Calculated properties

Q: What does PBEsol ΔSCF on r2SCAN geometries give for Ca on Al's site next to Si on Al's site in alpha-Al2O3 (space group R-3c) (charge 0, atom: Ca with 6 O at 2.07 to 2.33 Å, part of the defect) (remark: such values missed their lab check, which had only other elements)?
A: The Ca 2p core-level binding energy shift relative to substitutional Ca on the Al site in charge state -1 is 0.52 eV.